Computed values

Q: What does HSE06 hybrid DFT give for W_Sb in double perovskite Ca2ScSbO6?
A: The ε(0/+) − E_v is 4.06 eV, the E_c − ε(0/+) is 1.73 eV, the ε(-/0) − E_v is 4.60 eV and the E_c − ε(-/0) is 1.18 eV.

Q: What does RPA+ on r²SCAN's orbitals give for interstitial S diffusion in zincblende CdTe (neutral charge state) (remark: The final single points moved r2SCAN's barrier by +0.14 eV, so it depends on the k-points, or on which electronic state a run finds; this method missed its lab check)?
A: The barrier to long-range migration in 3D is 0.44 eV.

Task: estimate the r2SCAN meta-GGA result for the (001) face of CaNi2As2 (#139) (terminated by Ca over As and, on the other side, terminated by As over 2 Ni).
Answer: mean surface excess energy per unit area 0.90 J/m2 and mean direction-averaged surface stress (tensile positive) 0.8 N/m

Q: What does r²SCAN with HSE06 band edges give for H_i in Ga7BN8 (#8) (in the growth limit that most favours this defect)?
A: The formation energy at the VBM for charge state +1 is -0.74 eV and the formation energy at the VBM for charge state -1 is 4.51 eV.